Compound  System  Theory  Remark  Initial-state average ICOHP of the back bonds to Zn left unbroken, for surface O that gains 1 added H neighbours [eV]  Back-bond strength as mean ICOHP after modification, intact O–Zn bonds of surface O bonded to 1 added H [eV]
H-adsorbed wurtzite ZnO(101̄0) (8.9 atoms/nm², initially bare)  1.34 nm² cell  r²SCAN+rVV10  from a provisional projection  -2.56  -1.60